First-principles data

r²SCAN predicts that tetragonal CSc2Si2Y2 (space group I4/mmm) has a DOS(EF) of 0.060 per eV per atom. r²SCAN+rVV10 predicts that tetragonal AgGeInSe4 (space group I-4) has a formation energy relative to the convex hull of 19 meV atom⁻¹, an atomization energy per atom of 3.37 eV per atom and a crystallographic density Dx of 5.31 g/cc. r²SCAN predicts that monoclinic Cl3Gd5O10Te2 (space group C2/m) has an n-type DOS effective mass of 3.7 mₑ, a Nc at 300 K of 1.8e+20 cm⁻³, an energy difference from the first conduction band to the next with the same spin of 0.04 eV, an effective hole mass of 2.4 mₑ, a valence-band density-of-states effective mass of 5.2 mₑ and a valence-band effective DOS at 300 K of 3e+20 cm⁻³. r²SCAN+rVV10 gives C10H8FNO2S (space group P-1) a hole eff. mass (a direction) of 7.9 mₑ. r²SCAN predicts that cubic Ca6FGa2N (space group Fm-3m) has a Vzz at the F nucleus of 0.00 ×10²¹ V/m². r²SCAN+U gives tetragonal F6LiNiSc (space group P42nm) a magnetization M of 0.22 μB per atom. HSE predicts that monoclinic KO12P4Rh (space group C2/m) has a calculated E_gap of 4.06 eV. r²SCAN predicts that Pd5Pt5Au2 (space group P-1) has a plasma frequency of 4.92 eV, an RMS Fermi velocity of 3.21 ×10⁵ m/s, a product of electrical resistivity ρ and carrier mean free path λ of 8.00 ×10⁻¹⁶ Ω m², a plasma frequency along the direction where it is lowest of 4.40 eV, a maximum plasma energy ħω_p of 5.22 eV and a ρ × λ (best axis) of 7.28 ×10⁻¹⁶ Ω m². r²SCAN predicts that KCu4As2 (space group R-3m) has a DOS(EF) of 0.28 per eV per atom. r²SCAN+rVV10 predicts that C18H15NO2 (space group P-1) has an effective electron mass at 8° to the b* axis of 5.2 mₑ, an effective mass of electrons at an angle of 11° to [101] of 9.4 mₑ and an effective mass of electrons at an angle of 13° to [10−1] of 20 mₑ. r²SCAN+rVV10 predicts that monoclinic Se6Tl2UZr2 (space group C2/m) has a N(EF) with SOC of 0.37 per eV per atom. r²SCAN predicts that tetragonal Ag4AlLi4 (space group I4/mmm) has an absorptive part of the interband relative permittivity at 3 eV of 6.2 and an absorptive part of the interband relative permittivity at 5 eV of 3.5. r²SCAN predicts that monoclinic Li4O6PbSn (space group C2) has a mh* (3° from c*) of 2.0 mₑ, a hole effective mass along the b axis of 3.4 mₑ and an effective hole mass along a direction 3° from the a axis of 3.9 mₑ. r²SCAN+rVV10 predicts that Sr6BiSb2As (space group P21/c) has a modulus of rigidity of 11.6 GPa, an elastic modulus of 30.7 GPa, a ν of 0.32, a crystallographic density Dx of 4.40 g/cc, a bulk modulus under hydrostatic loading of 28.0 GPa and an A^U of 0.91. GW (G0W0@r²SCAN) gives TlVO3 (space group Pbcm) a Z(VBM) of 0.75 and a quasiparticle weight at the conduction band minimum of 0.73. r²SCAN gives tetragonal Ge2RhSiSr (space group I4mm) a reflectance at 450 nm of 42 %, a reflectance at 550 nm of 52 %, a reflectance at 633 nm of 64 % and a reflectance at 650 nm of 66 %.